First-principles data

Crystal  Symmetry  System  Method  Remark  Result
gaseous InMe2(Me-amd)  -  name: (N,N'-dimethylacetamidinato)dimethylindium  binary-encounter-Bethe (BEB) theory on G0W0 levels//ωB97X-D3(BJ)  not checked against measurements  electron-impact ionization rate coefficient (Maxwellian electrons, kT = 2 eV) 1e-15 m³/s; electron-impact ionization rate coefficient (Maxwellian electrons, kT = 3 eV) 6.8e-15 m³/s; electron-impact ionization rate coefficient (Maxwellian electrons, kT = 5 eV) 4e-14 m³/s; electron-impact ionization rate coefficient (Maxwellian electrons, kT = 10 eV) 1.9e-13 m³/s
HfO2 (polar orthorhombic, No. 29) doped with Ba and W on 6.25% and 6.25% of the cation sites respectively  -  fully relaxed at zero stress, one Hf28Ba2W2O64 special quasirandom structure, uniform switching path that exchanges the polar and spacer layers  r2SCAN+rVV10  -  mean travel of the anions relative to the cations 0.559 Å; effective charge of an anion over its travel -1.96 e
pristine AlN(10-10)  -  surface Al atom (bonded to 3 N, and to As of the adsorbate; 0.1 Å below the adsorbate-free surface's top heavy atom) beside intact adsorbed AsH3, areal coverage of 1.08 per square nanometer  PBEsol ΔSCF on r2SCAN+rVV10 geometries  its lab check passed, but had no case like this; its calibration, in a metal, may not carry over; at best metastable, as a reacted form is lower  core-level Al 2p3/2 binding energy (from the vacuum level of the adsorbate-free surface, calibrated to one measured line) 77.91 eV
non-crystalline Ga-Zn oxide of metal composition Ga:Zn = 1:1  -  O atom (bonded to 2 Ga and 2 Zn; 3.15 Å from the defect) at interstitial H (charge -1; as H on metal; nearest metals Ga at 1.6 Å, Ga at 2.5 Å, Zn at 2.7 Å, Ga at 2.8 Å and Zn at 3.0 Å)  DFT (r2SCAN)  such values missed their lab check; a learned potential made the glass; usually not the lowest form at this charge; includes a lasting rearrangement of the glass  quadrupole coupling C_Q of ¹⁷O -2.79 MHz; field-gradient asymmetry η 0.69
ZrO2 (polar orthorhombic, No. 29) doped with Sr and Ta on 6.25% and 12.5% of the cation sites respectively  -  fully relaxed Zr26Ta4Sr2O64 supercell, one special quasi-random structure  DFT (LDA)  not checked against measurements  Hill bulk modulus 216 GPa; Hill shear modulus 97 GPa
a-SiO2 with 4.1 OH/nm²  -  etch step (*O)2Si(OH)2 + HF(g) + NH3(g) → (*O)SiF(OH)2 + *OH + NH3(g) (HF breaking the Si-O back bond, with NH3 as the proton's relay), site with one Si atom initially bonded to four O atoms (1.60, 1.63, 1.64, 1.64 Å), 1.45 nm² surface cell  rev-vdW-DF2//r2SCAN+rVV10  r2SCAN+rVV10 missed its lab check on barriers; a higher saddle may lie on the way; one patch of a glass that a learned potential made; one site of one small amorphous model; the saddle covers only a later part of the step; the saddle covers only part of the step; the surface is metastable, as it has a lower form  reverse barrier (from the adsorbed products) 0.09 eV
amorphous hydrogenated silicon carbide (a-SiC:H) containing 42 at.% hydrogen (Si40C44H60 model)  -  reaction Si-C + HBr → Si-Br + H-C of one molecule with one Si-C bond, at one 1.88 Å bond picked as typical, with the attacked Si bonded to 3 C and 1 Si, and the leaving C to 2 H and 2 Si at angles of 101°, 113° and 116° to the bond, with the molecule beside it, before it reacts  r2SCAN+rVV10  the glass is a bond-switching model  Bader charge of the attacked Si 2.06 e; Bader charge of the leaving C -1.44 e; Bader charge of the molecule's Br -0.12 e; Bader charge of the transferred H 0.13 e
the aqueous cleavage of the Al-O bond of Al(OH)2(H2O)-OSi(OH)3 (a cluster model of a silicate of Al) by HBr  -  3 further explicit waters, etchant at 1 mol/L, its parts already together, a path on which the metal first binds the new group  PBE0-D3(BJ)/SMD//B3LYP-D4  this method missed its lab check; the metal has fewer neighbors than in many solids, so may react far more easily than its film; the metal may hold too few waters; ωB97M-V's barriers on metals are below measured ones; forms with a further bridge, which can be much lower, were left out  Gibbs energy barrier at 25 °C (largest rise from the reactants or any minimum reached first) 55.1 kJ/mol; log10 of the Eyring rate per bond in s⁻¹ (25 °C, 1 mol/L of preassociated etchant) 3.1
hexagonal TiB2  P6/mmm  zirconium diffusion by exchange with a vacancy, Ti-site substitutional–vacancy pair, vacancy also on the Ti site  optB86b-vdW on r2SCAN geometries  the same calculation in r2SCAN missed its lab check; may not be converged with the cell's size  activation energy of diffusion at a fixed vacancy concentration 6.23 eV
O vacancy close to the Ge(001)/GeO2 interface  -  2.1 Å into the amorphous GeO2 from interface 1, total charge +1, reaction: Ge-H-Ge → Ge-Ge + H on a nearby anion  DFT (r2SCAN)  one path at one site in one model; the products have a lower arrangement; not checked against measurements  reverse barrier 2.40 eV; reaction energy (final less initial state) -1.09 eV
distorted form of the adsorbate-free c-TaN(100) surface  -  surface Ta atom (bonded to 5 N, and to Cl of the adsorbate; 0.5 Å below the adsorbate-free surface's top heavy atom) beside adsorbed atomic Cl, areal coverage of 0.65 per square nanometer  RPBE ΔSCF on r2SCAN+rVV10 geometries  its lab check passed, but had no case like this; the thin slab distorts; the surface is metastable, as it has a lower form; the slab is probably too thin, so it may be 0.4 eV off  core-level Ta 4f7/2 binding-energy shift (relative to the substrate's own line) -0.03 eV
2H-MoTe2  P63/mmc  Er_{Mo} defect  r2SCAN+rVV10 with HSE06 band edges  a charge may not be stable; this method missed its lab check; 4f levels left out  transition level above valence band (-2/-3) 1.08 eV; transition level below conduction band (-2/-3) 0.11 eV